Computed values

crystal  theory  remark  result
reaction SiN(CH3)2* + H* → HN(CH3)2* + Si* on Ni/Si-terminated NiSi(010) (axes b < a < c)  rev-vdW-DF2  the saddle is only one stage's, and another may be higher; DFT didn't follow the whole path  length of the breaking N-Si bond in the transition state 1.84 Å; N-H bond length in the transition state (forming bond) 1.65 Å; transition-state imaginary-mode wavenumber with immobile slab atoms, sign dropped 553 cm-1; transition-state net Bader charge of the adsorbate 0.21 e; zero-point energy correction to the forward activation energy -0.09 eV
dissociation of adsorbed SiFN(CH3)2 into adsorbed N(CH3)2 and SiF on the Si-terminated Mo5Si3(110) surface  rev-vdW-DF2  -  length of the breaking N-Si bond in the transition state 2.55 Å; transition-state imaginary-mode wavenumber with immobile slab atoms, sign dropped 129 cm-1; transition-state net Bader charge of the adsorbate -0.56 e; zero-point energy correction to the forward activation energy -0.02 eV